First-principles data

When CsKFeCl₄ (P2₁, monoclinic) is calculated with r2SCAN+U+rVV10, the ΔE to next VB (same spin) is 0.95 eV.
When Ca₂TaMoO₆ (P2₁/m, monoclinic) is calculated with r2SCAN+U, the ΔE to next VB (same spin) is 0.00 eV.
When Na3LiCrSbO6 (C2) is calculated with r2SCAN+U, the ΔE to next VB (same spin) is 0.03 eV.
We ran r2SCAN+U on BaLa₃Cr₃TiO₁₂ (Pmmm, orthorhombic) and found that its ΔE to next VB (same spin) is 0.00 eV.
When Mg₄FeO₅ (P-1, triclinic) is calculated with r2SCAN+U, the ΔE to next VB (same spin) is 0.78 eV.
We ran r2SCAN meta-GGA on CaZn₂(O₂)(PO₄)₂ (Pbcn, orthorhombic) and found that its ΔE to next VB (same spin) is 0.00 eV.
We ran r2SCAN meta-GGA on GdBiO3 (R-3) and found that its ΔE to next VB (same spin) is 0.09 eV.
When MnAlF₅ (Immm, orthorhombic) is calculated with r2SCAN+U, the ΔE to next VB (same spin) is 0.64 eV.
We ran r2SCAN+U on Sr3Mn2TiO9 (P-3m1) and found that its ΔE to next VB (same spin) is 0.00 eV.
When Na₆AmO₆ (R-3, rhombohedral) is calculated with r2SCAN meta-GGA, the ΔE to next VB (same spin) is 0.00 eV.
We ran r2SCAN meta-GGA on BaIrSbO₆ (P312, trigonal) and found that its ΔE to next VB (same spin) is 0.39 eV.
When La2AgIrO6 (R-3) is calculated with r2SCAN meta-GGA, the ΔE to next VB (same spin) is 0.15 eV.
When Co₄InO₈ (C2/m, monoclinic) is calculated with r2SCAN+U, the ΔE to next VB (same spin) is 0.02 eV.
When CsPtO₂ (Cmcm, orthorhombic) is calculated with r2SCAN+rVV10, the ΔE to next VB (same spin) is 0.02 eV.
We ran r2SCAN meta-GGA on ZnReF₆ (R-3, rhombohedral) and found that its ΔE to next VB (same spin) is 0.01 eV.
When Cs₃Pb₂US₆ (C2/m, monoclinic) is calculated with r2SCAN+rVV10, the ΔE to next VB (same spin) is 0.11 eV and the energy offset to the valence-band maximum of the other spin channel is 0.14 eV.
We ran r2SCAN+U on V₃Si₂O₈ (Pc, monoclinic) and found that its ΔE to next VB (same spin) is 0.20 eV.
We ran r2SCAN+rVV10 on PdPaI₆ (C2/m, monoclinic) and found that its ΔE to next VB (same spin) is 0.40 eV.
When Cs₃Te₂OF₁₀ (I4/mmm, tetragonal) is calculated with r2SCAN meta-GGA, the ΔE to next VB (same spin) is 1.13 eV.
When Fe₉(PO₄)₈ (P-1, triclinic) is calculated with r2SCAN+U, the ΔE to next VB (same spin) is 0.79 eV and the energy offset to the valence-band maximum of the other spin channel is 0.40 eV.
We ran r2SCAN meta-GGA on BaMgIrO₆ (P312, trigonal) and found that its ΔE to next VB (same spin) is 0.73 eV.
When Fr₃PtO₄ (I4/mmm, tetragonal) is calculated with r2SCAN meta-GGA, the ΔE to next VB (same spin) is 0.15 eV.
We ran r2SCAN+U on CaCoSnO₄ (Imma, orthorhombic) and found that its ΔE to next VB (same spin) is 0.00 eV.
When CdMnIn₄Se₈ (P-4, tetragonal) is calculated with r2SCAN+rVV10, the ΔE to next VB (same spin) is 0.00 eV.
When Mg14TiVO16 (Pmmm) is calculated with r2SCAN+U, the ΔE to next VB (same spin) is 0.00 eV.
We ran r2SCAN meta-GGA on Tl2HgNp3O12 (C2/m) and found that its ΔE to next VB (same spin) is 0.40 eV and its energy offset to the valence-band maximum of the other spin channel is 0.36 eV.
We ran r2SCAN meta-GGA on GeV4S8 (I-4m2) and found that its ΔE to next VB (same spin) is 0.00 eV.
When La₆CoCl₁₀ (P-1, triclinic) is calculated with r2SCAN+rVV10, the ΔE to next VB (same spin) is 0.17 eV.
When NaPbMnO₄ (Imma, orthorhombic) is calculated with r2SCAN+U, the ΔE to next VB (same spin) is 0.74 eV.
We ran r2SCAN+rVV10 on KSnVSe₄ (Pm, monoclinic) and found that its ΔE to next VB (same spin) is 0.02 eV.
We ran r2SCAN+U+rVV10 on CoSbO₂Br (P2₁/m, monoclinic) and found that its ΔE to next VB (same spin) is 0.77 eV.
When FrGdW2O8 (C2/c) is calculated with r2SCAN+U, the ΔE to next VB (same spin) is 0.09 eV.